DFT results

We ran r²SCAN with HSE06 band edges on an interstitial cobalt atom in ordered Hf<sub>0.5</sub>Zr<sub>0.5</sub>O<sub>2</sub> in P-1 (ordered alloy) (remark: a lower state may be missing; such peaks were too low in GaN) and found that its free-to-bound emission peak (radiative hole capture, initial q = +1) is 1.90 eV.